{"compound": "wurtzite CoO(0001) with 5.7 bridging OH per nm² (a model of native cobalt oxide)", "system": "reaction O-H* + HfCp(NMe2)3 → O-Hf(NMe2)3* + CpH (HfCp(NMe2)3 = (cyclopentadienyl)tris(dimethylamido)hafnium), in-plane cell area 1.40 nm²", "method": "r2SCAN+rVV10", "remark": "this method missed its lab check on barriers; a higher saddle may lie on the way; a lower path may exist; includes a rearrangement of the surface", "activation barrier (from the adsorbed state) [eV]": 1.05}
{"compound": "bare (0001) face of ruthenium", "system": "reaction C8H17S* → C8H16 + SH* at a full inhibitor layer of 1-octanethiol (bound by OctSH → C8H17S* + ½ H2; 5.7 per nm²), in-plane cell area 1.57 nm²", "method": "r2SCAN+rVV10", "remark": "this method missed its lab check on layers' densities and losses", "activation barrier [eV]": 1.63, "reaction energy (to the adsorbed products) [eV]": 1.22, "reaction energy (to the separated products) [eV]": 2.44, "desorption energy of the gaseous product [eV]": 1.21}
{"compound": "a-Al2O3 (7.2 OH/nm²)", "system": "reaction C4H11O3Si* + H2 → Si(nBu)(OH)3 + H* at a full inhibitor layer of butyltrihydroxysilane (bound by Si(nBu)(OH)3 + OH* → SiC4H11O3* + H2O; 3.6 per nm²), in-plane cell area 1.11 nm²", "method": "r2SCAN+rVV10", "remark": "this method missed its lab check on layers' densities and losses; one patch of a glass that a learned potential made; the slab has a lower form", "activation barrier (from the adsorbed state) [eV]": 2.19, "transition-state energy (relative to the separated reactants) [eV]": 2.18, "reaction energy (from the separated reactants to the adsorbed products) [eV]": 1.70, "reaction energy (from the separated reactants to the separated products) [eV]": 2.95, "desorption energy of the gaseous product [eV]": 1.25}
{"compound": "amorphous Si3N4 with 4.3 NH2 and 4.3 NH per nm², carrying the product of RuCpEt(CO)2 → RuC9H10O2* (with new covalent bonds)", "system": "reaction Ru(C5H5)Et(CO)2* + H2 → RuHEt(CO)2* + CpH, 1.16 nm² cell", "method": "r2SCAN+rVV10", "remark": "not checked against measurements; its edge-sharing tetrahedra may be unusually reactive; one patch of a glass that a learned potential made; the reference surface relaxed to a lower form; the slab has a lower form", "activation barrier (from the adsorbed state) [eV]": 1.74, "transition-state energy (relative to the separated reactants) [eV]": 1.66, "reaction energy (from the separated reactants to the adsorbed products) [eV]": 1.15, "reaction energy (from the separated reactants to the separated products) [eV]": 1.92, "desorption energy of the gaseous product [eV]": 0.77}
{"compound": "amorphous MoO3 with 4.1 OH per nm² (a model of molybdenum's native oxide)", "system": "reaction O-H* + Ru(EtCp)2 → O-Ru(EtCp)* + EtCpH (Ru(EtCp)2 = bis(ethylcyclopentadienyl)ruthenium) at a full inhibitor layer of ethanol (bound by EtOH + OH* → C2H5O* + H2O; 3.4 per nm²), less one molecule per cell,, 1.46 nm² cell", "method": "r2SCAN+rVV10", "remark": "not checked against measurements; from a constrained structure, not a true saddle; one patch of a glass that a learned potential made; the adsorbed precursor is ionized, so this holds only at about one per cell", "activation barrier (from the adsorbed state) [eV]": 1.70}
{"compound": "disordered RuO2 layer on Ru(0001), with 3.8 OH per nm² (a model of ruthenium's native oxide), carrying the product of O-H* + RuO4 → O-RuO3(OH)*", "system": "reaction RuO3(OH)* + H2 → RuHO2(OH)2*, in-plane cell area 1.57 nm²", "method": "rev-vdW-DF2//r2SCAN+rVV10", "remark": "not checked against measurements; its electronic state is in doubt; one patch of a glass that a learned potential made; the reference surface relaxed to a lower form; the surface rearranged as it relaxed", "activation barrier (from the adsorbed state) [eV]": 0.99, "transition-state energy (relative to the separated reactants) [eV]": 1.01, "reaction energy (from the separated reactants to the adsorbed products) [eV]": -0.29}
{"compound": "α-cristobalite SiO2(101) with 4.9 single silanols per nm²", "system": "reaction O-H* + Hf(MeCp)2Me(OMe) → O-Hf(MeCp)2(OMe)* + CH4 (Hf(MeCp)2Me(OMe) = methoxo(methyl)bis(methylcyclopentadienyl)hafnium), 1.63 nm² cell", "method": "ωB97M-V//r2SCAN+rVV10", "remark": "r2SCAN+rVV10 missed its lab check on barriers", "activation barrier (from the adsorbed state) [eV]": 0.96, "transition-state energy (relative to the separated reactants) [eV]": -0.22}
{"compound": "bare (110) face of molybdenum", "system": "reaction HfCp2Me2 → Hf(C5H5)2Me* + Me* (HfCp2Me2 = bis(cyclopentadienyl)dimethylhafnium), in-plane cell area 1.12 nm²", "method": "r2SCAN+rVV10", "remark": "this method missed its lab check on barriers; a higher saddle may lie on the way; a lower path may exist; other bonds change too; the adsorbed molecule has a nearly broken bond", "activation barrier (from the adsorbed state) [eV]": 0.00}